Formula; Symmetry; Case; Theory; Remark; Result
CuAuO2; P63/mmc, hexagonal; (10-10) surface, 5.2 Å thick; hybrid DFT (HSE06); -; "electronic density of states near the Fermi level (within about 0.2 eV) 0.166 states/eV per atom; DOS spin polarization near E_F 34.23 %; largest local magnetic moment (spin contribution) 0.473 μB"
Sr3Al2SnO9; P-3m1, trigonal; neutral Al vacancy defect (VAl), 45-atom supercell; DFT (r2SCAN); -; electronic density of states near the Fermi level (within about 0.4 eV) 0.681 states/eV per atom
ilmenite-type ZnTiO3; -; In at the Zn position (InZn), 1 of 8 replaced; vdW-DF2; -; "cell spin magnetic moment 0.994 μB; largest local magnetic moment (spin contribution) 0.115 μB"
SrAu2Ag2; I4/mmm, tetragonal; Cu at the Ag position (CuAg), 1 of 10 replaced; DFT (r2SCAN); -; electronic density of states near the Fermi level (within about 0.4 eV) 0.328 states/eV per atom
Ni6Au2Cu2In5; P3m1, trigonal; -; DFT (r2SCAN); -; "lattice parameter along the a axis 4.210 Å; lattice parameter c 15.70 Å"
Rb2K2BeAs2; R-3m; -; mBEEF; doubtful; reciprocal of the direction-averaged inverse hole effective mass 2.078 m₀
NbFeNiGa; I-4m2, tetragonal; (100) surface, 7.7 Å thick; DFT-PBEsol; -; computed band gap 0.00 eV
Sn2Ge3SeTe4; R3m, rhombohedral; -; DFT-PBEsol; -; lowest Γ-point phonon frequency excluding acoustic modes (imaginary reported as negative) 38.49 cm-1
Cd7ZnS5Se3; P3m1, trigonal; neutral Cd vacancy defect (VCd) (site 3 of 7), 48-atom supercell, referenced to the pure elements; PET-OMat-S (machine-learned potential); -; E_f 3.52 eV
Sr2Au2Ge3; P21/m, monoclinic; -; DFT-PBEsol; -; electronic density of states near the Fermi level (within about 0.4 eV) 0.343 states/eV per atom
In4N3As; P3m1, trigonal; neutral In vacancy defect (VIn) (site 2 of 4), 32-atom supercell; DFT (r2SCAN); -; "average nearest-neighbor outward relaxation at the defect site 0.229 Å; maximum host-atom displacement 0.607 Å"
CoPt2Cu2; R-3m; (10-11) surface, 6.9 Å film; MACE-MPA-0 (machine-learned potential); -; E_surf 1.74 J/m²
WTi3Mo2C6; C2/m, monoclinic; (100) surface, 4.6 Å thick; DFT-PBEsol; -; E_surf 3.39 J/m²
TiIrCuAl; F-43m, cubic; neutral Cu vacancy defect (VCu), 32-atom supercell; rev-vdW-DF2; -; electronic density of states near the Fermi level (within about 0.4 eV) 0.684 states/eV per atom
Ti3MoRuCo; P4mm, tetragonal; vanadium at the Mo position, 1 of 4 replaced; DFT-PBEsol; -; electronic density of states near the Fermi level (within about 0.4 eV) 0.835 states/eV per atom
Yb4Bi3; I-43d; -; HISS; -; electronic density of states near the Fermi level (within about 0.4 eV) 0.527 states/eV per atom
rhombohedral BiFeO3; R3c, rhombohedral; Be at the Bi position (BeBi), 1 of 8 replaced; DFT (r2SCAN); -; "lattice parameter along the a axis 5.528 Å; lattice parameter c 13.95 Å; mean distance between the dopant and its 6 nearest neighbours 2.178 Å; atomic volume change ΔΩ/Ω_0 -1.181 %"
WMo2Ru5; Fmm2, orthorhombic; -; hybrid DFT (HSE06); -; formation enthalpy -0.04 eV/atom
NaTl2BiI6; R3; Se substituting for I (site 1 of 2), 1 in 18; DFT (r2SCAN); -; "cell spin magnetic moment 1 μB; largest local magnetic moment (spin contribution) 0.349 μB"
Pd2GeO6; C2/m, monoclinic; sheet, 2-layer slab; HSE06+D3(BJ); -; computed band gap 3.09 eV
Zr3TiN4; Cmmm, orthorhombic; neutral N vacancy defect (VN) (next to 1 Ti and 5 Zr), 32-atom supercell; DFT-PBEsol; -; electronic density of states near the Fermi level (within about 0.4 eV) 0.366 states/eV per atom
Sn5Ge5Si2; P3m1; Al substituting for Ge (site 1 of 5), 1 in 15; DFT (LDA); doubtful; "cell spin magnetic moment 0.343 μB; largest local magnetic moment (spin contribution) 0.035 μB"
Ba4MgZn3Ge4; Imm2, orthorhombic; -; SevenNet-0 (machine-learned potential); -; K_0 34 GPa
CaPdSnGe; Cmc21; -; SOGGA; -; electronic density of states near the Fermi level (within about 0.4 eV) 0.361 states/eV per atom
Y8TeSeS8; P-1, triclinic; -; BEEF-vdW; doubtful: it includes the strain energy of another functional's geometry; E_mix (ref. Y4SeS4 and Y4TeS4, both C2/m) 3.775 meV atom⁻¹
Sn3Ge3Si5C; Cm, monoclinic; -; DFT-PBEsol; -; cell volume per atom 22.0 Å^3/atom
Cs2BiF6; Fm-3m, cubic; -; SevenNet-0 (machine-learned potential); -; cell volume per atom 24.8 Å^3/atom
Sc2Au3In; P-3m1, trigonal; -; DFT-PBEsol; -; cell volume per atom 18.8 Å^3/atom
Chevrel-phase YMo6Se8; -; neutral antisite Mo on the Se sublattice (MoSe) (next to 4 Mo), 30-atom supercell; hybrid DFT (HSE06); -; electronic density of states near the Fermi level (within about 0.4 eV) 0.023 states/eV per atom
Y2C electride; R-3m; -; DFT (LDA); -; electronic density of states near the Fermi level (within about 0.4 eV) 0.851 states/eV per atom
Nb2MoRu; Fm-3m, cubic; Pb at the Mo position (PbMo), 1 of 8 replaced; DFT (LDA); -; electronic density of states near the Fermi level (within about 0.4 eV) 0.672 states/eV per atom
CaIn2Ga2; I4/mmm, tetragonal; -; DFT (r2SCAN); -; "lattice parameter along the a axis 4.588 Å; lattice parameter c 11.25 Å"